Calculated properties

With r²SCAN+rVV10, we obtain for In2LaI5 [Amm2] a heat of formation of -1.1 eV/atom.
With r²SCAN+rVV10, we obtain for PbSeO3 [P21/m] an effective mass of electrons of 0.62 m_e.